First-principles data

Zr3Ni2Zn9 (space group Immm) / r2SCAN / volume 15 Å³/atom
Cu3TaTe2Se2 (space group Cmm2), (130) surface / r2SCAN+rVV10 / surface energy σ 0.7 J/m^2
Ca4Cu3Si (space group Pmm2) / r2SCAN / enthalpy of formation -0.2 eV atom⁻¹
Ta2ZnB (space group P63/mmc) / r2SCAN / enthalpy of formation -0.3 eV atom⁻¹
Ag2HgGeTeSe3 (space group P1) / a fit to the RPA's screening (on r2SCAN's bands) / screening parameter μ 1.18 Å⁻¹
WTe3O12 (110) (space group P-1) / the study of adsorption in HSE06 (starting from r2SCAN's structures) / E_ads(H) from HSE06 -2.37 eV
monoclinic BaIrO3 (100) (space group C2/m) / r2SCAN / DFT-r2SCAN adsorption energy of atomic hydrogen -0.92 eV / DFT-r2SCAN CH3 adsorption energy -0.29 eV / difference in adsorption energy (H minus CH3) at the r2SCAN level -0.64 eV
LiBa4CuO4(CO3)2 (101) (space group I-42m) / r2SCAN / VBM depth below vacuum 3.9 eV